DFT results

DFT-r2SCAN run on NiAg2Al5 (R3m) finished: density of states within about 0.2 eV of the Fermi energy = 0.409 states/eV per atom